DFT results

Cs$_3$RbCl$_4$ (Im$\bar{3}$m) was studied in r2SCAN (remark: doubtful: it includes the strain energy of another functional's geometry), where its alloy formation enthalpy from the Pm$\bar{3}$m parent compounds RbCl and CsCl equals 8.455 meV per atom. CsRb$_3$Cl$_4$ (Im$\bar{3}$m) was studied in PBE (remark: doubtful: it includes the strain energy of another functional's geometry), where its alloy formation enthalpy from the Pm$\bar{3}$m parent compounds RbCl and CsCl equals 6.934 meV per atom.